We ran rev-vdW-DF2 on SiFI3 adsorbed on Si-terminated NbSi2(10-12) and found that its shortest bond from adsorbate I to surface Nb is 3.06 Å, its F-Si bond length within the adsorbate is 1.60 Å and its longest Si-I bond length within the adsorbate is 2.53 Å.